Calculated properties

Q: What does transition-state theory on HSE06-D3(BJ)//r2SCAN+rVV10 give for the reaction O-SbCl2* + Te(SiMe3)2 → O-SbCl(Te(SiMe3))* + SiMe3Cl (ligand swap with a co-reactant; following O-H* + SbCl3 → O-SbCl2* + HCl; the grafted Sb is bonded to one O of the surface) on hydroxylated α-cristobalite SiO2(101) with 4.9 single silanols per nm² (surface cell area 1.63 nm²) (remark: not checked against measurements)?
A: The log10[k(100 °C)/s⁻¹], starting from the adsorbed state is -0.2, the log10[k(200 °C)/s⁻¹], starting from the adsorbed state is 2.3, the log10[k(300 °C)/s⁻¹], starting from the adsorbed state is 3.9 and the log10[k(400 °C)/s⁻¹], starting from the adsorbed state is 5.0.